{"compound": "Ir₅Ag", "space_group": "P4/mmm, no. 123", "method": "PBEsol", "bulk modulus [GPa]": 303}
{"compound": "B1 USb", "method": "LDA", "bulk modulus [GPa]": 84, "experiment": "bulk modulus 62 GPa (6-coordinated)"}